Task: estimate the PBEsol with the coupling to phonons result for CaLaIn2 in I4/mmm.
Answer: electronic specific heat coefficient γ 6.06 mJ/(mol K²)